Simulation summary

Compound; Space group; Functional; Result
CuBaSeF; P4/nmm; r2SCAN meta-GGA; "F 2p orbital occupancy per atom 5.7; occupied F 2p band center relative to the valence band maximum -5.67 eV"
SrLaAgAu; Amm2; r2SCAN meta-GGA; "La 5d orbital occupancy per atom 2.3; EF-referenced center of mass of the occupied La 5d partial DOS -1.87 eV; La 4f orbital occupancy per atom 0.1; EF-referenced center of mass of the occupied La 4f partial DOS -2.03 eV; Ag 4d orbital occupancy per atom 9.8; EF-referenced center of mass of the occupied Ag 4d partial DOS -5.18 eV"
Nb2K4Si8O23; P-1; r2SCAN meta-GGA; "K 3p orbital occupancy per atom 6.0; occupied K 3p band center relative to the valence band maximum -11.20 eV; Nb 4d orbital occupancy per atom 2.5; occupied Nb 4d band center relative to the valence band maximum -3.13 eV; Si 3p orbital occupancy per atom 0.9; occupied Si 3p band center relative to the valence band maximum -4.63 eV"
Bi2Pb2Te5; P-3m1; r2SCAN+rVV10; "Te 5s orbital occupancy per atom 1.8; EF-referenced center of mass of the occupied Te 5s partial DOS -11.33 eV; Te 5p orbital occupancy per atom 4.3; EF-referenced center of mass of the occupied Te 5p partial DOS -2.85 eV"